Relaxed structures from a DFT study of these cases:
- the reaction Sc(NH2)2* + F* + NH3(g) → Sc(NH2)3* + HF(g) at a top Sc atom (originally bonded to 5 F) on ScF3(100) at its fivefold site
- the reaction Sc(NH2)3* → Sc vacancy + Sc(NH2)3(g) at a top Sc atom (originally bonded to 5 F) on ScF3(100) at its fivefold site
- the reaction Sc* + 3 F* → Sc vacancy + ScF3(g) at a top Sc atom (originally bonded to 5 F) on ScF3(100) at its fivefold site
- the reaction Sc* + 3 F* + 3 NH3(g) → Sc vacancy + Sc(NH2)3(g) + 3 HF(g) at a top Sc atom (originally bonded to 5 F) on ScF3(100) at its fivefold site
- the etch reaction ScF3(s) + 3 NH3(g) → Sc(NH2)3(g) + 3 HF(g) of bulk ScF3 (Pm-3m)
- a top Sc atom (originally bonded to 5 F) carrying 2 NH2 (the surface has 2 F fewer) on ScF3(100) at its fivefold site
- a top Sc atom (originally bonded to 5 F) carrying 3 NH2 (the surface has 3 F fewer) on ScF3(100) at its fivefold site

They can include metastable forms and reference structures, such as a clean host or a free molecule. Learned potentials proposed many of the starting structures, and made any amorphous part.

A slab (87 F, 6 H, 3 N and 30 Sc atoms), relaxed in r2SCAN+rVV10 with the first 35 atoms held:
126
Lattice="12.7155 0 0 0 12.7155 0 0 0 32.5" pbc="T T F"
F 8.837 1.39 6.002
F 1.21 3.934 6.002
F 6.298 6.477 6
F 11.379 9.02 6.001
F 3.749 11.561 6.002
Sc 8.912 1.263 7.825
Sc 1.282 3.806 7.824
Sc 6.368 6.349 7.822
Sc 11.455 8.892 7.823
Sc 3.825 11.435 7.824
F 10.866 0.598 7.906
F 0.639 1.844 7.917
F 3.237 3.141 7.907
F 5.725 4.387 7.915
F 8.323 5.684 7.906
F 10.812 6.931 7.918
F 0.694 8.227 7.903
F 3.183 9.474 7.919
F 5.78 10.771 7.904
F 8.268 12.017 7.918
F 4.487 0.663 8.087
F 6.963 1.904 8.101
F 9.573 3.205 8.089
F 12.049 4.447 8.099
F 1.943 5.748 8.091
F 4.419 6.989 8.096
F 7.029 8.292 8.088
F 9.506 9.533 8.1
F 12.117 10.835 8.087
F 1.877 12.076 8.102
Sc 0.005 0.001 8.293
Sc 5.091 2.544 8.293
Sc 10.177 5.087 8.293
Sc 2.548 7.63 8.292
Sc 7.634 10.173 8.293
F 9 1.157 9.987
F 1.354 3.697 10.005
F 6.418 6.233 9.978
F 11.515 8.732 9.961
F 3.939 11.32 9.97
F 12.604 0.222 10.186
F 4.962 2.705 10.206
F 10.122 5.228 10.212
F 2.471 7.731 10.215
F 7.522 10.331 10.199
F 12.168 10.776 11.834
F 1.943 12.144 11.833
F 7.012 1.993 11.852
Sc 6.379 6.36 11.933
F 7.068 8.254 11.936
Sc 11.454 8.887 11.908
Sc 3.838 11.448 11.92
F 4.541 0.625 12.023
Sc 8.895 1.268 11.967
F 9.67 3.148 12.026
Sc 1.297 3.79 11.965
F 12.122 4.502 12.022
F 4.476 7.052 12.031
F 9.559 9.585 11.953
F 1.987 5.693 12.093
F 10.799 0.527 12.229
F 0.593 1.898 12.233
F 5.674 4.493 12.224
F 8.257 5.651 12.198
F 10.771 7.02 12.23
F 0.618 8.201 12.213
F 3.134 9.567 12.178
Sc 7.641 10.168 12.244
F 8.218 12.089 12.183
Sc 0.032 12.667 12.192
Sc 5.126 2.548 12.271
F 3.176 3.106 12.266
Sc 10.196 5.077 12.276
Sc 2.556 7.631 12.281
F 5.7 10.747 12.259
H 11.308 1.684 13.905
F 8.661 1.465 13.96
F 1.179 3.862 14.043
F 6.369 6.598 14.002
F 11.403 9.205 13.961
F 3.613 11.657 13.977
F 0.248 12.313 14.12
F 5.336 2.448 14.221
F 10.269 5.027 14.233
F 2.612 7.625 14.246
F 7.715 9.99 14.19
N 11.312 1.618 14.915
H 11.477 2.569 15.238
F 8.62 12.109 15.791
Sc 9.279 1.331 15.896
F 3.278 3.323 15.916
Sc 6.427 6.518 15.922
Sc 11.471 9.088 15.879
Sc 3.746 11.617 15.896
Sc 12.564 0.298 16.032
Sc 1.403 3.896 15.957
F 10.967 7.167 16.022
F 5.682 11.008 15.983
F 5.936 4.597 16.13
F 0.644 8.502 16.143
F 12.2 4.458 16.242
F 8.325 5.96 16.16
F 3.231 9.717 16.198
F 4.458 0.706 16.283
F 1.927 5.779 16.285
F 4.535 7.063 16.271
F 9.595 9.551 16.336
Sc 7.66 10.362 16.273
F 11.985 10.997 16.257
F 1.878 12.247 16.311
Sc 5.28 2.627 16.356
F 9.59 3.318 16.364
Sc 10.263 5.235 16.368
Sc 2.578 7.755 16.381
F 6.975 8.387 16.367
F 0.838 2.052 16.565
N 7.299 1.801 16.817
H 7.033 0.939 17.302
N 10.849 0.626 17.358
H 7.537 2.437 17.582
H 10.559 12.542 17.917
H 11.007 1.382 18.024
F 4.863 2.874 18.136
F 7.594 10.809 18.059
F 10.315 5.42 18.195
F 2.494 7.813 18.209

A slab (87 F, 6 H, 3 N and 30 Sc atoms), relaxed in r2SCAN+rVV10 with the first 35 atoms held:
126
Lattice="12.7155 0 0 0 12.7155 0 0 0 32.5" pbc="T T F"
F 8.837 1.39 6.002
F 1.21 3.934 6.002
F 6.298 6.477 6
F 11.379 9.02 6.001
F 3.749 11.561 6.002
Sc 8.912 1.263 7.825
Sc 1.282 3.806 7.824
Sc 6.368 6.349 7.822
Sc 11.455 8.892 7.823
Sc 3.825 11.435 7.824
F 10.866 0.598 7.906
F 0.639 1.844 7.917
F 3.237 3.141 7.907
F 5.725 4.387 7.915
F 8.323 5.684 7.906
F 10.812 6.931 7.918
F 0.694 8.227 7.903
F 3.183 9.474 7.919
F 5.78 10.771 7.904
F 8.268 12.017 7.918
F 4.487 0.663 8.087
F 6.963 1.904 8.101
F 9.573 3.205 8.089
F 12.049 4.447 8.099
F 1.943 5.748 8.091
F 4.419 6.989 8.096
F 7.029 8.292 8.088
F 9.506 9.533 8.1
F 12.117 10.835 8.087
F 1.877 12.076 8.102
Sc 0.005 0.001 8.293
Sc 5.091 2.544 8.293
Sc 10.177 5.087 8.293
Sc 2.548 7.63 8.292
Sc 7.634 10.173 8.293
F 8.944 1.135 9.99
F 1.313 3.712 9.981
F 6.402 6.191 9.971
F 11.486 8.783 10.003
F 3.828 11.334 9.965
F 12.686 0.108 10.215
F 5.059 2.709 10.202
F 10.155 5.263 10.21
F 2.482 7.754 10.214
F 7.64 10.358 10.19
F 7.108 8.225 11.823
F 9.658 3.159 11.875
Sc 1.287 3.803 11.938
Sc 6.379 6.344 11.923
Sc 3.816 11.445 11.917
F 4.539 0.615 11.965
Sc 8.911 1.282 11.971
F 7.015 1.987 12.036
F 2.003 5.699 12.034
F 4.493 7.074 12.029
Sc 11.448 8.883 11.964
F 5.682 10.699 12.027
F 12.173 10.768 12.027
F 3.158 3.085 12.104
F 12.131 4.54 12.072
F 9.555 9.619 12.094
F 1.941 12.161 12.079
F 10.772 0.49 12.175
F 0.547 1.936 12.204
F 8.249 5.621 12.184
F 0.611 8.173 12.227
F 3.094 9.575 12.207
Sc 7.6 10.141 12.205
F 8.153 12.098 12.236
Sc 5.095 2.542 12.251
F 5.652 4.49 12.254
Sc 10.187 5.058 12.277
F 10.733 7.014 12.261
Sc 2.561 7.626 12.279
Sc 0 12.704 12.284
H 9.322 11.609 13.91
F 8.98 1.546 13.969
F 1.38 3.873 14.015
F 6.447 6.625 13.984
F 11.398 9.047 14.04
F 3.982 11.554 13.984
F 7.338 9.842 14.133
F 5.022 2.451 14.201
F 10.215 4.828 14.227
F 2.666 7.548 14.239
F 0.069 12.598 14.24
N 9.255 11.607 14.92
H 10.207 11.444 15.243
Sc 8.97 0.919 15.907
F 7.038 1.578 15.896
Sc 1.429 3.779 15.934
Sc 6.535 6.459 15.901
F 11.001 6.918 15.931
Sc 11.543 8.801 15.946
Sc 4.013 11.447 15.902
F 5.942 4.52 16.012
Sc 7.957 10.339 16.045
F 3.466 9.545 16.147
F 0.903 1.869 16.16
F 8.361 5.742 16.172
F 0.731 8.292 16.177
F 5.944 10.945 16.197
F 2.102 11.927 16.173
F 10.976 0.632 16.281
Sc 5.285 2.547 16.3
F 3.312 3.233 16.31
F 12.242 4.259 16.256
F 1.989 5.669 16.267
F 4.649 6.957 16.291
F 12.103 10.716 16.258
F 4.477 0.607 16.351
Sc 10.27 4.925 16.368
Sc 2.689 7.621 16.378
F 7.173 8.314 16.354
Sc 0.164 12.655 16.387
F 9.705 9.353 16.579
N 9.463 2.896 16.828
H 8.616 3.155 17.341
N 8.292 12.053 17.375
H 10.123 2.654 17.571
H 7.499 12.35 17.938
H 9.051 11.888 18.037
F 5.65 2.63 18.103
F 10.402 5.386 18.148
F 2.645 7.728 18.205
F 0.218 12.667 18.224

A slab (87 F, 6 H, 3 N and 30 Sc atoms), relaxed in r2SCAN+rVV10 with the first 35 atoms held:
126
Lattice="12.7155 0 0 0 12.7155 0 0 0 32.5" pbc="T T F"
F 8.837 1.39 6.002
F 1.21 3.934 6.002
F 6.298 6.477 6
F 11.379 9.02 6.001
F 3.749 11.561 6.002
Sc 8.912 1.263 7.825
Sc 1.282 3.806 7.824
Sc 6.368 6.349 7.822
Sc 11.455 8.892 7.823
Sc 3.825 11.435 7.824
F 10.866 0.598 7.906
F 0.639 1.844 7.917
F 3.237 3.141 7.907
F 5.725 4.387 7.915
F 8.323 5.684 7.906
F 10.812 6.931 7.918
F 0.694 8.227 7.903
F 3.183 9.474 7.919
F 5.78 10.771 7.904
F 8.268 12.017 7.918
F 4.487 0.663 8.087
F 6.963 1.904 8.101
F 9.573 3.205 8.089
F 12.049 4.447 8.099
F 1.943 5.748 8.091
F 4.419 6.989 8.096
F 7.029 8.292 8.088
F 9.506 9.533 8.1
F 12.117 10.835 8.087
F 1.877 12.076 8.102
Sc 0.005 0.001 8.293
Sc 5.091 2.544 8.293
Sc 10.177 5.087 8.293
Sc 2.548 7.63 8.292
Sc 7.634 10.173 8.293
F 8.972 1.138 10
F 1.383 3.688 9.988
F 6.42 6.235 9.979
F 11.515 8.752 9.986
F 3.925 11.318 9.973
F 12.603 0.161 10.197
F 4.965 2.695 10.206
F 10.118 5.298 10.195
F 2.429 7.755 10.208
F 7.556 10.35 10.203
F 1.923 12.141 11.848
F 7 1.963 11.924
F 9.639 3.161 11.914
Sc 1.279 3.806 11.941
F 12.114 4.526 11.865
F 4.463 7.057 11.91
F 7.083 8.253 11.934
Sc 11.457 8.876 11.937
Sc 3.819 11.451 11.924
F 4.51 0.628 12.008
Sc 8.905 1.27 11.983
Sc 6.37 6.361 11.952
F 9.571 9.589 12.005
F 12.152 10.772 11.988
F 8.253 5.615 12.137
F 1.98 5.699 12.088
F 10.789 0.525 12.215
F 0.583 1.918 12.215
F 5.669 4.478 12.214
Sc 10.188 5.062 12.215
F 0.624 8.189 12.23
F 3.124 9.573 12.193
Sc 7.637 10.168 12.245
F 5.695 10.756 12.242
Sc 0.009 12.7 12.221
Sc 5.103 2.548 12.26
F 3.154 3.12 12.27
F 10.758 7.003 12.279
Sc 2.572 7.629 12.266
F 8.216 12.099 12.254
F 8.766 1.588 13.994
F 1.074 3.913 14.023
F 6.188 6.606 13.977
F 11.436 9.024 14.023
F 3.641 11.654 14.002
F 0.391 12.411 14.148
F 5.225 2.408 14.217
F 10.577 4.735 14.151
F 2.723 7.588 14.23
F 7.693 9.965 14.189
F 8.534 6.053 14.813
F 11.186 1.151 14.955
F 8.639 12.045 15.727
Sc 9.282 1.263 15.917
Sc 1.26 3.935 15.934
Sc 6.755 6.387 15.866
Sc 11.59 8.969 15.928
Sc 3.775 11.587 15.916
F 3.129 3.258 16.018
F 6.097 4.485 15.967
Sc 9.999 5.286 15.998
Sc 12.569 0.186 16.055
F 0.744 8.343 16.15
F 5.725 11.003 16.05
F 1.993 5.747 16.245
F 3.292 9.673 16.181
F 12.138 10.877 16.237
F 4.414 0.696 16.325
Sc 5.227 2.638 16.318
F 4.775 6.973 16.283
F 10.903 7.1 16.298
Sc 2.816 7.652 16.349
F 7.193 8.295 16.324
F 9.723 9.562 16.33
Sc 7.734 10.283 16.26
F 12.123 4.639 16.365
F 1.883 12.222 16.393
F 0.606 2.059 16.451
N 7.215 1.621 16.697
H 6.877 0.661 16.791
N 9.729 3.285 16.774
F 8.326 5.764 17.147
H 10.633 3.129 17.22
N 10.83 0.389 17.383
H 9.058 3.391 17.535
H 7.29 1.922 17.672
H 10.496 12.214 17.745
F 7.723 10.751 18.048
F 4.992 2.957 18.123
H 10.966 0.969 18.208
F 2.665 7.742 18.176

A slab (87 F, 6 H, 3 N and 30 Sc atoms), relaxed in r2SCAN+rVV10 with the first 35 atoms held:
126
Lattice="12.7155 0 0 0 12.7155 0 0 0 32.5" pbc="T T F"
F 8.837 1.39 6.002
F 1.21 3.934 6.002
F 6.298 6.477 6
F 11.379 9.02 6.001
F 3.749 11.561 6.002
Sc 8.912 1.263 7.825
Sc 1.282 3.806 7.824
Sc 6.368 6.349 7.822
Sc 11.455 8.892 7.823
Sc 3.825 11.435 7.824
F 10.866 0.598 7.906
F 0.639 1.844 7.917
F 3.237 3.141 7.907
F 5.725 4.387 7.915
F 8.323 5.684 7.906
F 10.812 6.931 7.918
F 0.694 8.227 7.903
F 3.183 9.474 7.919
F 5.78 10.771 7.904
F 8.268 12.017 7.918
F 4.487 0.663 8.087
F 6.963 1.904 8.101
F 9.573 3.205 8.089
F 12.049 4.447 8.099
F 1.943 5.748 8.091
F 4.419 6.989 8.096
F 7.029 8.292 8.088
F 9.506 9.533 8.1
F 12.117 10.835 8.087
F 1.877 12.076 8.102
Sc 0.005 0.001 8.293
Sc 5.091 2.544 8.293
Sc 10.177 5.087 8.293
Sc 2.548 7.63 8.292
Sc 7.634 10.173 8.293
F 9.03 1.209 9.99
F 1.372 3.7 9.973
F 6.461 6.293 9.988
F 11.56 8.881 9.968
F 3.948 11.32 9.971
F 12.569 0.105 10.209
F 4.932 2.681 10.199
F 10.02 5.122 10.201
F 2.472 7.744 10.213
F 7.51 10.203 10.212
F 1.94 12.131 11.817
F 7.014 2.02 11.859
Sc 1.292 3.809 11.922
F 12.109 4.504 11.922
Sc 6.387 6.369 11.943
F 10.75 7.012 11.888
Sc 11.45 8.884 11.921
Sc 3.835 11.451 11.92
F 4.535 0.629 12.041
Sc 8.903 1.279 11.97
F 1.985 5.705 12.047
F 4.487 7.069 12.026
F 9.563 9.597 12.016
F 8.24 12.087 11.984
F 9.674 3.154 12.109
F 5.671 4.497 12.127
F 7.078 8.26 12.141
F 12.136 10.778 12.141
F 0.587 1.928 12.173
Sc 10.202 5.095 12.237
F 0.622 8.212 12.221
F 3.142 9.565 12.188
F 10.812 0.57 12.332
Sc 5.115 2.559 12.252
F 3.16 3.129 12.253
F 8.266 5.663 12.266
Sc 2.559 7.634 12.276
Sc 7.65 10.2 12.28
F 5.706 10.763 12.265
Sc 0.048 12.696 12.255
F 8.497 1.199 13.947
F 1.077 3.926 13.991
F 6.298 6.409 14.016
F 11.264 8.749 14
F 3.629 11.61 13.982
F 10.598 5.547 14.132
F 5.205 2.545 14.205
F 2.599 7.543 14.241
F 7.795 10.329 14.241
F 0.463 12.555 14.167
H 10.615 0.209 14.713
H 11.326 1.634 14.756
F 9.246 3.567 14.833
N 10.925 0.925 15.374
Sc 8.95 1.706 15.873
Sc 1.243 3.86 15.899
Sc 6.356 6.488 15.929
Sc 11.373 8.817 15.916
Sc 3.788 11.534 15.896
F 3.134 3.316 15.969
Sc 10.067 4.948 16.029
F 0.551 8.264 16.135
F 7.011 8.334 16.068
F 3.206 9.628 16.111
F 12.02 10.725 16.056
F 5.696 10.988 16.102
F 4.409 0.688 16.181
F 5.72 4.62 16.216
F 0.739 1.973 16.267
F 7.013 2.134 16.327
Sc 5.067 2.654 16.337
F 12.032 4.377 16.25
F 1.827 5.715 16.304
F 8.227 5.788 16.316
F 4.498 7.066 16.311
F 9.58 9.549 16.325
Sc 12.694 12.714 16.271
F 10.754 6.947 16.424
Sc 2.527 7.686 16.374
Sc 7.665 10.375 16.377
F 1.973 12.082 16.478
N 8.527 12.427 16.756
H 9.405 12.163 17.213
N 9.667 3.259 17.363
H 7.918 12.651 17.549
H 10.461 2.937 17.911
F 12.093 0.062 18.017
H 8.918 3.416 18.036
F 4.845 2.696 18.164
F 2.447 7.791 18.201
F 7.412 10.09 18.181

A molecule (6 H, 3 N and 1 Sc atoms), relaxed in r2SCAN+rVV10:
10
pbc="F F F"
Sc -0.001 0.002 0.001
N 1.075 -1.674 0.166
H 2.047 -1.798 -0.093
H 0.758 -2.568 0.523
N -1.916 0.019 0.574
H -2.557 0.803 0.535
H -2.438 -0.758 0.962
N 0.84 1.657 -0.739
H 0.397 2.559 -0.87
H 1.796 1.758 -1.059
